## LaPdGe [Imm2, No. 44]
r2SCAN results
ΔH_f: -1.0 eV atom⁻¹

## LuSeF [Pmmn, No. 59]
r²SCAN+rVV10 results
ΔH_f: -3.0 eV atom⁻¹

## ReNi2Ir2 [C2/m]
r2SCAN results
ΔH_f: -0.1 eV atom⁻¹

## Ba2EuPt2 [P-3m1, No. 164]
PBE results
ΔH_f: -0.7 eV atom⁻¹

## YInF6 [P-6, No. 174]
r²SCAN+rVV10 results
ΔH_f: -3.6 eV atom⁻¹

## MgGa2S4 [I-4, No. 82]
r2SCAN results
ΔH_f: -1.1 eV atom⁻¹

## LiTlO2 [I41/amd]
r2SCAN results
ΔH_f: -1.2 eV atom⁻¹

## AgGaTeS [Pmm2, No. 25]
r²SCAN+rVV10 results
ΔH_f: -0.4 eV atom⁻¹

## Na3InV2O8 [C2/m, No. 12]
r2SCAN results
ΔH_f: -2.4 eV atom⁻¹

## ThNTe [P4/nmm, No. 129]
r²SCAN+rVV10 results
ΔH_f: -1.6 eV atom⁻¹

## CeSF [P4/nmm, No. 129]
r2SCAN results
ΔH_f: -3.4 eV atom⁻¹

## UAl2Si2 [P-3m1, No. 164]
r2SCAN results
ΔH_f: -0.2 eV atom⁻¹